r²SCAN+rVV10 run on BPSG with an atomic ratio B:P:Si = 3:2:14 (modeled as Si28B6P4O75), reaction P=O + NH3 → P(NH2)-OH of one molecule with one P=O bond, at one 1.45 Å bond picked as typical, with the attacked P bonded to O at 1.45, O at 1.56, O at 1.57 and O at 1.58 Å, and the double bond's O to 1 P, with the molecule beside it, before it reacts (remark: the glass is a bond-switching model) finished: Bader atomic charge Q of the attacked phosphorus centre = 3.77 e, net charge of the double-bond O atom (Bader partitioning) = -1.46 e, net atomic charge of the molecule's N from Bader analysis = -1.20 e, q_Bader(transferred H) = 0.41 e
r²SCAN+rVV10 run on phosphorus-doped oxide (PSG) with 1 P per 8 Si (Si32P4O74 cell), reaction P=O + H2O → P(OH)-OH of one molecule with one P=O bond, at one 1.45 Å bond picked as typical, with the attacked P bonded to O at 1.45, O at 1.55, O at 1.55 and O at 1.59 Å, and the double bond's O to 1 P, before the molecule comes (remark: the glass is a bond-switching model) finished: Bader atomic charge Q of the attacked phosphorus centre = 3.78 e, net charge of the double-bond O atom (Bader partitioning) = -1.48 e